r2SCAN+rVV10 predicts that the reaction Ti-O + H2 → Ti-H + H-O of one molecule with one Ti-O bond in a-SrTiO3 (at one 1.8 Å bond picked as typical, with the attacked Ti bonded to 4 O, and the leaving O to 1 Ti and 4 Sr at angles of 83°, 86°, 106° and 120° to the bond, in the product) (remark: a learned potential made the glass; other bonds change too; reducing the cations instead may be far more favourable; the attacked bond doesn't fully break) has a Bader charge on Ti at the site of attack of 2.16 e, a leaving O Bader charge of -1.35 e, a Bader charge on the attacking H atom of the molecule of -0.60 e and a Bader charge of the transferred hydrogen of 0.59 e.